Task: estimate the revTPSS result for tetragonal In2Pd (space group I4/mcm, tetragonal) (remark: doubtful).
Answer: near-Fermi-level density of states (DOS, window half-width ≈ 0.2 eV) 0.367 states/eV per atom

Q: What does BEEF-vdW give for Ag3Cu3Ga2 (space group Pmmm)?
A: The near-Fermi-level density of states (DOS, window half-width ≈ 0.2 eV) is 0.299 states/eV per atom.

Q: What does optPBE-vdW give for orthorhombic Zn6NiIr (space group Pmm2, orthorhombic)?
A: The near-Fermi-level density of states (DOS, window half-width ≈ 0.2 eV) is 0.356 states/eV per atom.

Task: estimate the WC result for rhombohedral Bi (space group R-3m) (+1.5% uniaxial strain along [11-20], other dimensions held) (remark: doubtful: the k-mesh, or the interpolation on it, may be too coarse).
Answer: near-Fermi-level density of states (DOS, window half-width ≈ 0.2 eV) 0.124 states/eV per atom

Q: What does HSE06 give for tetragonal Ni2TaAl (space group P4/mmm, tetragonal)?
A: The near-Fermi-level density of states (DOS, window half-width ≈ 0.2 eV) is 0.491 states/eV per atom.

Q: What does PBEsol give for Zr4N3 (space group Cmmm)?
A: The near-Fermi-level density of states (DOS, window half-width ≈ 0.2 eV) is 0.397 states/eV per atom.

Q: What does r²SCAN+rVV10 give for CaIrPb2 (space group Cmcm)?
A: The near-Fermi-level density of states (DOS, window half-width ≈ 0.2 eV) is 0.472 states/eV per atom.

Task: estimate the LDA result for Cu6AuSn (space group P-6m2).
Answer: near-Fermi-level density of states (DOS, window half-width ≈ 0.2 eV) 0.335 states/eV per atom

Q: What does SCAN give for Hf2CrMn (space group Fm-3m)?
A: The near-Fermi-level density of states (DOS, window half-width ≈ 0.2 eV) is 0.632 states/eV per atom, the average band velocity magnitude at EF is 3.595 10⁵ m/s, the spin polarization around the Fermi energy is -68.12 % and the maximum spin magnetic moment on a single atom is 2.806 Bohr magnetons.

Q: What does HSE06 give for tetragonal NpAsTe (space group P4/nmm, tetragonal) (uniaxial strain ε = +3% along [001])?
A: The near-Fermi-level density of states (DOS, window half-width ≈ 0.2 eV) is 0.678 states/eV per atom, the spin polarization around the Fermi energy is 79.92 % and the maximum spin magnetic moment on a single atom is 3.355 Bohr magnetons.

Q: What does WC give for cubic AlPt7 (space group Fm-3m, cubic) (remark: doubtful)?
A: The near-Fermi-level density of states (DOS, window half-width ≈ 0.2 eV) is 1.091 states/eV per atom.

Q: What does WC give for cubic MgAuY2 (space group Fm-3m, cubic) ((111)-plane biaxial strain: +1%)?
A: The near-Fermi-level density of states (DOS, window half-width ≈ 0.2 eV) is 0.869 states/eV per atom and the average band velocity magnitude at EF is 3.301 10⁵ m/s.

Q: What does GAM give for monoclinic NiCoFe5 (space group Cm, monoclinic) ((100) plane strained biaxially by -4.5%, remaining dimensions unchanged)?
A: The near-Fermi-level density of states (DOS, window half-width ≈ 0.2 eV) is 0.777 states/eV per atom, the spin polarization around the Fermi energy is -66.88 %, the maximum spin magnetic moment on a single atom is 2.805 Bohr magnetons, the E(ε) − E(0) is 66.43 meV atom⁻¹ and the half-trace of the in-plane stress tensor (compression negative) is -21.04 GPa.

Task: estimate the WC result for tetragonal In2Mn (space group P4/mmm, tetragonal).
Answer: near-Fermi-level density of states (DOS, window half-width ≈ 0.2 eV) 0.776 states/eV per atom, average band velocity magnitude at EF 3.924 10⁵ m/s, spin polarization around the Fermi energy -24.33 % and maximum spin magnetic moment on a single atom 2.971 Bohr magnetons

Task: estimate the r²SCAN result for tetragonal GaRu2La2Si (space group P4mm, tetragonal).
Answer: near-Fermi-level density of states (DOS, window half-width ≈ 0.2 eV) 0.792 states/eV per atom

Q: What does HSE06 give for tetragonal TaBAsO (space group P4/nmm, tetragonal) (constrained to the VBAsO lattice)?
A: The near-Fermi-level density of states (DOS, window half-width ≈ 0.2 eV) is 0.414 states/eV per atom.

Task: estimate the PBEsol result for La2Rh4CoBi3 (space group P-4m2).
Answer: near-Fermi-level density of states (DOS, window half-width ≈ 0.2 eV) 0.816 states/eV per atom, arithmetic mean of the Voigt and Reuss shear moduli 28.06 GPa, Young's modulus E in the Hill approximation 78.06 GPa, elastic stiffness c11 153.8 GPa, elastic stiffness c12 82.13 GPa and elastic stiffness c13 112.8 GPa

Task: estimate the HSE06 result for Ta4CoW5 (space group P4/mmm) (on the lattice of Ta4NbW5).
Answer: near-Fermi-level density of states (DOS, window half-width ≈ 0.2 eV) 0.475 states/eV per atom, spin polarization around the Fermi energy 3.28 % and maximum spin magnetic moment on a single atom 2.086 Bohr magnetons

Task: estimate the r²SCAN result for trigonal Cu3Ag2Ru (space group P3m1, trigonal) ((0001)-plane biaxial strain: +1.2%).
Answer: near-Fermi-level density of states (DOS, window half-width ≈ 0.2 eV) 0.455 states/eV per atom and spin polarization around the Fermi energy -8.17 %

Task: estimate the r²SCAN+SOC result for SrCu2GeSb2 (space group P-3m1) (+1% biaxial strain in the (0001) plane).
Answer: near-Fermi-level density of states (DOS, window half-width ≈ 0.2 eV) 0.111 states/eV per atom, E(ε) − E(0) 1.574 meV atom⁻¹ and half-trace of the in-plane stress tensor (compression negative) 1.062 GPa

Q: What does PBEsol give for orthorhombic Ni3Pd3Fe2 (space group Pmmm, orthorhombic)?
A: The near-Fermi-level density of states (DOS, window half-width ≈ 0.2 eV) is 0.803 states/eV per atom, the spin polarization around the Fermi energy is -61.61 %, the arithmetic mean of the Voigt and Reuss shear moduli is 91.04 GPa, the Young's modulus E in the Hill approximation is 238.5 GPa, the maximum spin magnetic moment on a single atom is 3.067 Bohr magnetons and the MAE (positive for easy axis) is 0.017 meV atom⁻¹.

Task: estimate the PBEsol result for tetragonal GeMo2C2Sn (space group I-4m2, tetragonal).
Answer: near-Fermi-level density of states (DOS, window half-width ≈ 0.2 eV) 0.752 states/eV per atom

Task: estimate the LDA result for tetragonal PtCoTi6 (space group I4/mmm, tetragonal).
Answer: near-Fermi-level density of states (DOS, window half-width ≈ 0.2 eV) 1.234 states/eV per atom

Task: estimate the LDA result for SnTiS3Te (space group P3m1).
Answer: near-Fermi-level density of states (DOS, window half-width ≈ 0.2 eV) 0.595 states/eV per atom